Calculated properties

Within r2SCAN shifted to the HSE06 gap, Bi2MgO6Pb (R3) is found to have a n_∞ of 2.29, a high-frequency dielectric constant ε_∞ of 5.26, a n at 589 nm of 2.40, a long-wavelength birefringence of 0.064, a birefringence (λ = 589 nm) of 0.084 and a ν_d of 16.
Within r2SCAN+rVV10 shifted to the HSE06 gap, Ba2OBrF (P3m1) is found to have a n_∞ of 1.76, a high-frequency dielectric constant ε_∞ of 3.11, a n at 589 nm of 1.79, a long-wavelength birefringence of 0.031, a birefringence (λ = 589 nm) of 0.032 and a ν_d of 37.
Within r2SCAN shifted to the HSE06 gap, F12NaRh3Tl2 (R-3m) is found to have a n_∞ of 1.79, a high-frequency dielectric constant ε_∞ of 3.20, a n at 589 nm of 1.84, a long-wavelength birefringence of 0.035, a birefringence (λ = 589 nm) of 0.060 and a ν_d of 19.
Within r2SCAN+rVV10 shifted to the HSE06 gap, Li3YBr6 (C2/c) is found to have a n_∞ of 1.85, a high-frequency dielectric constant ε_∞ of 3.41, a n at 589 nm of 1.88, a long-wavelength birefringence of 0.016, a birefringence (λ = 589 nm) of 0.017 and a ν_d of 33.
Within r2SCAN shifted to the HSE06 gap + spin-orbit coupling, demicheleite-(Br) (BiSBr) (Pnma) is found to have a n_∞ of 2.90, a high-frequency dielectric constant ε_∞ of 8.41, a n at 589 nm of 3.39, a long-wavelength birefringence of 0.317, a birefringence (λ = 589 nm) of 0.524 and an energy at which direct absorption first reaches 1 per micrometre of 2.19 eV.
Within r2SCAN+U shifted to the HSE06 gap, YMoO3 (Pnma) is found to have a n_∞ of 2.26, a high-frequency dielectric constant ε_∞ of 5.12, a n at 589 nm of 2.35, a long-wavelength birefringence of 0.084, a birefringence (λ = 589 nm) of 0.105 and a ν_d of 16.
Within r2SCAN+rVV10 shifted to the HSE06 gap, GeIn2Na2Se6 (Cc) is found to have a n_∞ of 2.34, a high-frequency dielectric constant ε_∞ of 5.48, a n at 589 nm of 2.51, a long-wavelength birefringence of 0.071, a birefringence (λ = 589 nm) of 0.100 and an energy at which direct absorption first reaches 1 per micrometre of 2.71 eV.
C4H6Cl4N2Te (P-1) was studied in r2SCAN+rVV10 shifted to the HSE06 gap, where its n_∞ equals 1.84, its high-frequency dielectric constant ε_∞ equals 3.39, its n at 589 nm equals 1.89, its long-wavelength birefringence equals 0.097, its birefringence (λ = 589 nm) equals 0.125 and its ν_d equals 22.
Within r2SCAN+rVV10 shifted to the HSE06 gap, zinc blende GaSb (F-43m) is found to have a n_∞ of 3.70, a high-frequency dielectric constant ε_∞ of 13.7, a n at 589 nm of 5.01, an energy at which direct absorption first reaches 1 per micrometre of 0.94 eV, a theoretical onset–gap separation (E_onset − E_gap) of 0.06 eV and an energy at which direct absorption first reaches 10 per micrometre of 1.98 eV. Experiment gives it a refractive index of 3.8 (at 10600 nm, 298 K) and an electronic permittivity of 14.4 (table mostly at 300 K).
Ba4I6O (P63mc) was studied in r2SCAN shifted to the HSE06 gap + spin-orbit coupling, where its n_∞ equals 1.99, its high-frequency dielectric constant ε_∞ equals 3.94, its n at 589 nm equals 2.04, its long-wavelength birefringence equals 0.007, its birefringence (λ = 589 nm) equals 0.009 and its ν_d equals 24.
Cu3VTe3Se (R3m) was studied in r2SCAN shifted to the HSE06 gap, where its n_∞ equals 3.20, its high-frequency dielectric constant ε_∞ equals 10.2, its n at 589 nm equals 4.42, its long-wavelength birefringence equals 0.106, its birefringence (λ = 589 nm) equals 0.362 and its energy at which direct absorption first reaches 1 per micrometre equals 1.72 eV.
Within r2SCAN shifted to the HSE06 gap, PbAs2O4 (P21/c) is found to have a n_∞ of 2.01, a high-frequency dielectric constant ε_∞ of 4.03, a n at 589 nm of 2.07, a long-wavelength birefringence of 0.056, a birefringence (λ = 589 nm) of 0.060 and a ν_d of 24.
Within r2SCAN shifted to the HSE06 gap, CdF6Rh (R-3) is found to have a n_∞ of 1.73, a high-frequency dielectric constant ε_∞ of 3.01, a n at 589 nm of 1.86, a long-wavelength birefringence of 0.048, a birefringence (λ = 589 nm) of 0.153 and an energy at which direct absorption first reaches 1 per micrometre of 2.24 eV.
Br2Cl2K2Mg (I4/mmm) was studied in r2SCAN+rVV10 shifted to the HSE06 gap, where its n_∞ equals 1.68, its high-frequency dielectric constant ε_∞ equals 2.81, its n at 589 nm equals 1.70, its long-wavelength birefringence equals 0.016, its birefringence (λ = 589 nm) equals 0.017 and its ν_d equals 42.
Within r2SCAN+U shifted to the HSE06 gap, Ca9Co4O24Y3 (P1) is found to have a n_∞ of 2.60, a high-frequency dielectric constant ε_∞ of 6.77, a n at 589 nm of 3.11, a long-wavelength birefringence of 0.475, a birefringence (λ = 589 nm) of 0.801 and an energy at which direct absorption first reaches 1 per micrometre of 1.54 eV.
Within r2SCAN+U+rVV10 shifted to the HSE06 gap, Br6MnNa2Sr (R3) is found to have a n_∞ of 1.77, a high-frequency dielectric constant ε_∞ of 3.13, a n at 589 nm of 1.80, a long-wavelength birefringence of 0.003, a birefringence (λ = 589 nm) of 0.003 and a ν_d of 33.
Within r2SCAN+rVV10 shifted to the HSE06 gap, K3Se4Ta (Pnma) is found to have a n_∞ of 2.15, a high-frequency dielectric constant ε_∞ of 4.60, a n at 589 nm of 2.30, a long-wavelength birefringence of 0.030, a birefringence (λ = 589 nm) of 0.042 and a ν_d of 9.2.
Within r2SCAN+rVV10 shifted to the HSE06 gap, C9H14O3 (P-1) is found to have a n_∞ of 1.64, a high-frequency dielectric constant ε_∞ of 2.69, a n at 589 nm of 1.67, a long-wavelength birefringence of 0.250, a birefringence (λ = 589 nm) of 0.285 and a ν_d of 36.
FeGa2S3Se (P1) was studied in r2SCAN shifted to the HSE06 gap, where its n_∞ equals 2.27, its high-frequency dielectric constant ε_∞ equals 5.15, its n at 589 nm equals 2.35, its long-wavelength birefringence equals 0.026, its birefringence (λ = 589 nm) equals 0.025 and its ν_d equals 19.
Within r2SCAN+rVV10 shifted to the HSE06 gap, Br4F2K2Re (C2/m) is found to have a n_∞ of 1.84, a high-frequency dielectric constant ε_∞ of 3.37, a n at 589 nm of 1.89, a long-wavelength birefringence of 0.229, a birefringence (λ = 589 nm) of 0.279 and an energy at which direct absorption first reaches 1 per micrometre of 2.85 eV.
Within r2SCAN shifted to the HSE06 gap, Al3O7PmSr (Cmm2) is found to have a n_∞ of 1.72, a high-frequency dielectric constant ε_∞ of 2.96, a n at 589 nm of 1.74, a long-wavelength birefringence of 0.032, a birefringence (λ = 589 nm) of 0.034 and a ν_d of 55.
cubic perovskite Cl3CsSn was studied in r2SCAN+rVV10 shifted to the HSE06 gap, where its n_∞ equals 2.25, its high-frequency dielectric constant ε_∞ equals 5.06, its n at 589 nm equals 2.40, its energy at which direct absorption first reaches 1 per micrometre equals 1.17 eV, its theoretical onset–gap separation (E_onset − E_gap) equals 0.03 eV and its energy at which direct absorption first reaches 10 per micrometre equals 2.27 eV.
Within r2SCAN+rVV10 shifted to the HSE06 gap, Pb3Se2S (Immm) is found to have a n_∞ of 3.97, a high-frequency dielectric constant ε_∞ of 15.8, a n at 589 nm of 5.03, a long-wavelength birefringence of 0.012, a birefringence (λ = 589 nm) of 0.084 and an energy at which direct absorption first reaches 1 per micrometre of 0.93 eV.
F8KLi2Sn (P-1) was studied in r2SCAN shifted to the HSE06 gap, where its n_∞ equals 1.42, its high-frequency dielectric constant ε_∞ equals 2.00, its n at 589 nm equals 1.43, its long-wavelength birefringence equals 0.131, its birefringence (λ = 589 nm) equals 0.153 and its ν_d equals 42.
Gd2O5Se2Zr2 (I4/mmm) was studied in r2SCAN shifted to the HSE06 gap, where its n_∞ equals 2.31, its high-frequency dielectric constant ε_∞ equals 5.34, its n at 589 nm equals 2.42, its long-wavelength birefringence equals 0.008, its birefringence (λ = 589 nm) equals 0.021 and its energy at which direct absorption first reaches 1 per micrometre equals 3.03 eV.
Within r2SCAN+U shifted to the HSE06 gap, Ba2MnO6Te (Fm-3m) is found to have a n_∞ of 2.02, a high-frequency dielectric constant ε_∞ of 4.09, a n at 589 nm of 2.08, an energy at which direct absorption first reaches 1 per micrometre of 3.48 eV, a theoretical onset–gap separation (E_onset − E_gap) of 1.17 eV and an energy at which direct absorption first reaches 10 per micrometre of 4.24 eV.
Zr2TiSnO8 (P2) was studied in r2SCAN shifted to the HSE06 gap, where its n_∞ equals 2.11, its high-frequency dielectric constant ε_∞ equals 4.46, its n at 589 nm equals 2.16, its long-wavelength birefringence equals 0.086, its birefringence (λ = 589 nm) equals 0.095 and its ν_d equals 31.
Within r2SCAN+rVV10 shifted to the HSE06 gap, Br3I4SeTa3 (P3m1) is found to have a n_∞ of 2.73, a high-frequency dielectric constant ε_∞ of 7.47, a n at 589 nm of 2.82, a long-wavelength birefringence of 0.390, a birefringence (λ = 589 nm) of 0.165 and an energy at which direct absorption first reaches 1 per micrometre of 1.50 eV.
Within r2SCAN shifted to the HSE06 gap, BeCrRbS3 (Cmcm) is found to have a n_∞ of 2.36, a high-frequency dielectric constant ε_∞ of 5.56, a n at 589 nm of 2.61, a long-wavelength birefringence of 0.236, a birefringence (λ = 589 nm) of 0.471 and an energy at which direct absorption first reaches 1 per micrometre of 2.44 eV.
Dy3Na3PaS8 (R-3m) was studied in r2SCAN shifted to the HSE06 gap, where its n_∞ equals 2.18, its high-frequency dielectric constant ε_∞ equals 4.73, its n at 589 nm equals 2.19, its long-wavelength birefringence equals 0.163, its birefringence (λ = 589 nm) equals 0.128 and its energy at which direct absorption first reaches 1 per micrometre equals 1.84 eV.
Within r2SCAN shifted to the HSE06 gap, BaH6N3Rb (C2/c) is found to have a n_∞ of 1.66, a high-frequency dielectric constant ε_∞ of 2.75, a n at 589 nm of 1.69, a long-wavelength birefringence of 0.053, a birefringence (λ = 589 nm) of 0.071 and a ν_d of 27.
Within r2SCAN+U shifted to the HSE06 gap, Cr2CuO14P4 (P21/c) is found to have a n_∞ of 1.67, a high-frequency dielectric constant ε_∞ of 2.80, a n at 589 nm of 1.69, a long-wavelength birefringence of 0.028, a birefringence (λ = 589 nm) of 0.034 and a ν_d of 41.